copper (Fm-3m, cubic), interstitial N paired with Ag substituting for Cu, 108-site supercell, 3.06 Å apart, sharing 3 host neighbours, N beside 6 Cu
functional: r²SCAN
V_rel(pair) − ΣV_rel(isolated defects): -0.6 Å3
max. displacement of a matrix atom: 0.17 Å
partial charge on silver from Bader analysis: -0.14 e
nearest Ag–Cu separation: 2.59 Å
displacement of Ag from the ideal lattice site: 0.01 Å
partial charge on nitrogen from Bader analysis: -1.20 e